Simulation summary

When Sb diffusion by exchange with a vacancy in niobium trialuminide (No. 139) (on Al's site, paired with a vacancy of Al, rich limits set by the pure elements or spontaneous vacancies, ignoring other compounds) is calculated with optB86b-vdW on r2SCAN geometries (remark: the same calculation in r2SCAN missed its lab check; diffusion in real samples may be far faster), the diffusion activation energy at the equilibrium vacancy concentration under Nb-rich conditions is 1.89 eV and the diffusion activation energy at the equilibrium vacancy concentration under Al-rich conditions is 2.45 eV.
When a C atom (bonded to 3 H and N; C-N 1.46 Å) of intact adsorbed Hf(NEtMe)4 on Ru(0001), with a quarter layer of O in hcp hollows (2×2) (coverage 0.57 per nm²) is calculated with r2SCAN on r2SCAN+rVV10 geometries, the Bader effective charge of carbon in the ground state is 0.34 e.